Calculated properties

Formula, Symmetry, System, Functional, Remark, Formation energy E_f [eV]
ordered AlP0.5As0.5, "P3m1, #156", "neutral phosphorus-on-arsenic antisite defect, relative to the pure elements, supercell of 36 atoms", SevenNet-l3i5 (machine-learned potential), -, -0.3
O3-type sodium chromium disulfide, -, "neutral chromium vacancy, relative to the pure elements, supercell of 28 atoms", GGA-PBEsol, -, 3.4
ZnO, F-43m, "neutral Zn vacancy, 32-atom cell, Zn-rich", GGA-PBE, -, 5.3
Si2CGe, "R3m, #160", "neutral carbon-on-germanium antisite defect (site 1 of 2), relative to the pure elements, supercell of 32 atoms", GGA-PBE, -, -1.4
MoWSe4, P-6m2, "neutral W vacancy, 24-atom cell, from the pure elements", PBE+D3(BJ), -, 4.8
TaWMo2S8 (tantalum tungsten molybdenum sulfide), "P3m1, #156", "neutral tantalum-on-molybdenum antisite defect (site 1 of 2), relative to the pure elements, supercell of 36 atoms", DFT-LDA, doubtful: it includes the strain energy of another functional's geometry, -0.6
Re2RuPtSi2 (rhenium ruthenium platinum silicide), "Pmn21, #31", "neutral silicon vacancy (next to 3 Pt, 5 Re and 1 Ru), relative to the pure elements, supercell of 24 atoms", vdW-DF2, doubtful: it includes the strain energy of another functional's geometry, 0.3
Si3CGe2, "P3m1, #156", "neutral germanium vacancy (site 2 of 2), relative to the pure elements, supercell of 24 atoms", MACE-MPA-0 (machine-learned potential), -, 1.2
ordered Mg0.25Cd0.25Zn0.5O, "P3m1, #156", "neutral zinc-on-cadmium antisite defect, relative to the pure elements, supercell of 32 atoms", SevenNet-l3i5 (machine-learned potential), -, -1.1
ilmenite-type ZnGeO3, R-3, "neutral Ge interstitial, 40-atom cell, from the pure elements", PBE+D3, doubtful: it includes the strain energy of another functional's geometry, 5.2
Ba2HfZrO6, P4/mmm, "neutral Li interstitial, 30-atom cell, from the pure elements", SevenNet-l3i5 (machine-learned potential), -, 1.1
AlBN2, "Pmc21, #26", "neutral nitrogen vacancy (next to 2 Al and 2 B), relative to the pure elements, supercell of 64 atoms", r²SCAN, -, 4.9
Mg2CdZnO4, P3m1, "neutral Cd vacancy, 32-atom cell, from the pure elements", SevenNet-0 (machine-learned potential), -, 4.1
γ-gallium(II) selenide, "R3m, #160", "neutral lithium interstitial defect, 28-site supercell, μ_Ga at the Ga-rich limit", DFT-LDA, doubtful: it includes the strain energy of another functional's geometry, -0.4
Pb3S2Se, "P-1, #2", "neutral selenium-on-sulfur antisite defect (site 3 of 3), relative to the pure elements, supercell of 36 atoms", r²SCAN, -, 0.0
AlB2-type titanium diboride, -, "neutral boron vacancy, 24-site supercell, μ_B at the B-rich limit", GGA-PBEsol, doubtful: it includes the strain energy of another functional's geometry, 3.8
ordered Sb2Se0.5Te2.5, "P-1, #2", "neutral tellurium vacancy (site 1 of 3), relative to the pure elements, supercell of 30 atoms", DFT-LDA, doubtful: it includes the strain energy of another functional's geometry, 1.6
α-gallia, -, "neutral oxygen self-interstitial, 40-site supercell, μ_Ga at the Ga-rich limit", MACE-MPA-0 (machine-learned potential), -, 6.2
Sn2GeSi, R3m, "neutral Si-on-Sn antisite (next to 1 Si and 3 Sn), 28-atom cell, from the pure elements", SevenNet-0 (machine-learned potential), -, -0.3
Zr3Cu4Si2, P31m, "neutral Si vacancy, 27-atom cell, from the pure elements", GGA-PBE, doubtful: it includes the strain energy of another functional's geometry, 3.1
ordered Mg0.5Zn0.5O, "P3m1, #156", "neutral zinc vacancy (site 2 of 2), relative to the pure elements, supercell of 32 atoms", GGA-PBEsol, -, 5.7
Sc-Ni-In compound Sc2Ni2In, "P4/mbm, #127", "neutral nickel vacancy, relative to the pure elements, supercell of 30 atoms", MS2, doubtful: it includes the strain energy of another functional's geometry, 0.7
Pt5InP (platinum indium phosphide), "P4/mmm, #123", "neutral platinum vacancy (12-fold site), relative to the pure elements, supercell of 28 atoms", MACE-MPA-0 (machine-learned potential), -, 0.8
TaMoS2Se2, "P-6m2, #187", "neutral molybdenum vacancy, relative to the pure elements, supercell of 24 atoms", rev-vdW-DF2, -, 5.0
Li2NbSbO6, R3, "neutral Li interstitial, 40-atom cell, from the pure elements", MACE-MPA-0+D3(BJ) (machine-learned potential), -, -1.8
In2GaP3 (indium gallium phosphide), "P3m1, #156", "neutral indium vacancy (site 1 of 2), relative to the pure elements, supercell of 24 atoms", PET-OMat-S+D3(BJ) (machine-learned potential), -, 4.0
ordered Ge0.25Si0.75O2, "Cmmm, #65", "neutral oxygen vacancy (site 3 of 3), relative to the pure elements, supercell of 48 atoms", DFT-LDA, doubtful: it includes the strain energy of another functional's geometry, 6.9
Li-Mg compound Li3Mg2, "P-1, #2", "neutral magnesium vacancy, 35-site supercell, μ_Li at the Li-rich limit", PET-OMat-S (machine-learned potential), -, 0.6
ordered AuAl1.25Ga0.75, "P-43m, #215", "neutral gallium-on-gold antisite defect, relative to the pure elements, supercell of 24 atoms", SevenNet-0 (machine-learned potential), -, 1.1
monoclinic sodium hydroxide, -, "neutral oxygen self-interstitial, relative to the pure elements, supercell of 24 atoms", MACE-MPA-0+D3(BJ) (machine-learned potential), -, 1.1
AlBP2, "R3m, #160", "neutral lithium interstitial defect, relative to the pure elements, supercell of 28 atoms", GGA-PBEsol, -, 0.5
ordered Cd0.5Zn0.5WO4, "P2, #3", "neutral tungsten vacancy (4-fold site), relative to the pure elements, supercell of 24 atoms", GGA-PBE, doubtful: it includes the strain energy of another functional's geometry, 11.6